ωB97M-V//PBE0-D3(BJ) predicts that the gas-phase reaction Cu(nacnac)(OH2) → Cu(nacnac) + H2O (nacnac: N,N'-dimethyl-2,4-pentanediiminato) (remark: this method missed its lab check) has a bond dissociation enthalpy at 298 K of 29.8 kJ/mol, a free energy change ΔG for the reaction at 298 K, 1 bar of -3 kJ/mol, a free energy change ΔG for the reaction at 500 K, 1 bar of -27 kJ/mol and a free energy change ΔG for the reaction at 700 K, 1 bar of -51 kJ/mol.

CCSD(T)//PBE0-D3(BJ) predicts that the gas-phase reaction WF3Cl3 → WF3Cl2 + Cl has a bond dissociation enthalpy at 298 K of 249.3 kJ/mol.

r²SCAN-D4//PBE0-D3(BJ) predicts that the gas-phase reaction Sr(hfac)2 → Sr(hfac) + hfac (hfac: hexafluoroacetylacetonato) (remark: not checked against measurements) has a bond dissociation enthalpy at 298 K of 499.6 kJ/mol.

ωB97M(2)//PBE0-D3(BJ) gives the gas-phase reaction BrF3 → BrF2 + F (remark: not checked against measurements) a bond dissociation enthalpy at 298 K of 232.7 kJ/mol.

PBE0-D3(BJ) predicts that the gas-phase reaction Ir(C5Me5)(C2H4)2 → Ir(C2H4)2 + C5Me5 (remark: not checked against measurements) has a bond dissociation enthalpy at 298 K of 351.1 kJ/mol and an entropy change of the reaction at 298 K and 1 bar of 220 J/(mol K).

ωB97M-V//PBE0-D3(BJ) predicts that the gas-phase reaction WCl5(OH) → WCl4(OH) + Cl has a bond dissociation enthalpy at 298 K of 185.0 kJ/mol, a free energy change ΔG for the reaction at 298 K, 1 bar of 142 kJ/mol, a free energy change ΔG for the reaction at 500 K, 1 bar of 114 kJ/mol and a free energy change ΔG for the reaction at 700 K, 1 bar of 85 kJ/mol.

ωB97M-V//PBE0-D3(BJ) predicts that the gas-phase reaction Fe(C6H6)(dmbd) → Fe(dmbd) + C6H6 (dmbd: 2,3-dimethylbutadiene) (remark: not checked against measurements; unsure, as CCSD(T) disagrees) has a bond dissociation enthalpy at 298 K of 183.1 kJ/mol, a free energy change ΔG for the reaction at 298 K, 1 bar of 120 kJ/mol, a free energy change ΔG for the reaction at 500 K, 1 bar of 76 kJ/mol and a free energy change ΔG for the reaction at 700 K, 1 bar of 34 kJ/mol.

PBE0-D3(BJ) predicts that the gas-phase reaction Ni(dmap)2 → Ni(dmap) + dmap (dmap: 1-dimethylamino-2-propoxo) (remark: not checked against measurements; a ground state's spin is unsure) has a bond dissociation enthalpy at 298 K of 412.3 kJ/mol and an entropy change of the reaction at 298 K and 1 bar of 247 J/(mol K).

ωB97M-V//PBE0-D3(BJ) predicts that the gas-phase reaction In(NMe2)2 → In(NMe2) + NMe2 (remark: not checked against measurements) has a bond dissociation enthalpy at 298 K of 59.1 kJ/mol, a free energy change ΔG for the reaction at 298 K, 1 bar of 10 kJ/mol, a free energy change ΔG for the reaction at 500 K, 1 bar of -25 kJ/mol and a free energy change ΔG for the reaction at 700 K, 1 bar of -59 kJ/mol.

CCSD(T)//PBE0-D3(BJ) predicts that the gas-phase reaction SbCl2Br → SbCl2 + Br has a bond dissociation enthalpy at 298 K of 268.5 kJ/mol.

PBE0-D3(BJ) gives the gas-phase reaction Hf(NMe2)3(OSiH3) → Hf(NMe2)3 + OSiH3 (remark: not checked against measurements) a bond dissociation enthalpy at 298 K of 567.3 kJ/mol and an entropy change of the reaction at 298 K and 1 bar of 165 J/(mol K).

CCSD(T)//PBE0-D3(BJ) gives the gas-phase reaction GeH(NMe2)3 → GeH(NMe2)2 + NMe2 (remark: not checked against measurements) a bond dissociation enthalpy at 298 K of 317.2 kJ/mol.

PBE0-D3(BJ) gives the gas-phase reaction AlH2I → AlHI + H (remark: not checked against measurements) a bond dissociation enthalpy at 298 K of 323.6 kJ/mol and an entropy change of the reaction at 298 K and 1 bar of 120 J/(mol K).

ωB97M-V//PBE0-D3(BJ) predicts that the gas-phase reaction Ir(thd)(CO)2 → Ir(thd)(CO) + CO (thd: 2,2,6,6-tetramethyl-3,5-heptanedionato) (remark: not checked against measurements) has a bond dissociation enthalpy at 298 K of 274.4 kJ/mol, a free energy change ΔG for the reaction at 298 K, 1 bar of 225 kJ/mol, a free energy change ΔG for the reaction at 500 K, 1 bar of 191 kJ/mol and a free energy change ΔG for the reaction at 700 K, 1 bar of 157 kJ/mol.

r²SCAN-D4//PBE0-D3(BJ) predicts that the gas-phase reaction Ga(NMe2) → Ga + NMe2 (remark: not checked against measurements) has a bond dissociation enthalpy at 298 K of 290.0 kJ/mol.

CCSD(T)//PBE0-D3(BJ) gives the gas-phase reaction WOCl4(CO) → WOCl4 + CO a bond dissociation enthalpy at 298 K of 24.7 kJ/mol.